DFT results

SiC (#186), Ga_Si at a 90° Si-core Shockley partial on the (0001) basal plane, 4H polytype, Burgers vector 1/3⟨1-100⟩, line along ⟨11-20⟩, glide plane (0001), core structure: glide set, with the single-period reconstruction, one defect per 12.3 Å of line
functional: r2SCAN meta-GGA
remark: this method missed its lab check in Si
defect–dislocation interaction energy, attraction counted as positive, Fermi energy 0.51 eV above the valence band edge: 1.64 eV
defect–dislocation interaction energy, attraction counted as positive, Fermi energy 2.07 eV above the valence band edge: 0.43 eV